Calculated properties

V_O + 2 H near the a-Al₂O₃/a-InGa₃Zn₂O₈ interface, 1.1 Å from interface 1 on the amorphous InGa₃Zn₂O₈ side | HISS (remark: one site in one model; a metastable level in HSE06; the same calculation in HSE06 missed its lab check) | transition level above valence band of amorphous InGa3Zn2O8 (+1/0): 1.84 eV